Mo$_{2}$S$_{3}$Te (space group P3m1) (-3% biaxial strain in the (0001) plane) was studied in GLLB-SC, where its conduction-band effective mass equals 0.55 m₀.
Au3Cu5Sb8 (space group P-3m1) (+2% biaxial strain in the (0001) plane, other dimensions held) was studied in r2SCAN, where its ⟨d$_{NN}$⟩ equals 2.705 Å, its shortest bond length from Au to its first coordination sphere equals 2.675 Å and its largest Au–ligand distance in the first coordination shell equals 2.916 Å.
Within SevenNet-l3i5 (machine-learned potential), MoSn$_{2}$ (space group P6$_{2}$22) (+1.6% biaxial strain in the (0001) plane) (remark: doubtful: it relaxed to a cell whose proportions differ from the given one's by over 8%; without LO-TO splitting) is found to have an ω$_{max}$(Γ) of 188 cm^-1.
Within PBEsol, InGa4Sb3As2 (space group R3m) is found to have an E$_{f}$ of -0.13 eV/atom.
Within PBE, LaYAl$_{2}$O$_{6}$ (space group R32) (at 8 GPa) (remark: doubtful) is found to have a m$_{h}$* (harmonic average over directions) of 1.000 m₀.
Within PBE+D3(BJ), an atomically thin sheet of CaCdCl$_{4}$ is found to have a VBM depth below vacuum of 8.05 eV.
Within r2SCAN, YScAl2N4 (space group C2/m) is found to have a m$_{h}$* (harmonic average over directions) of 0.476 m₀.
Within PBE, Ga$_{3}$P$_{2}$As (space group F222) is found to have a volume of 21.8 Å³/atom.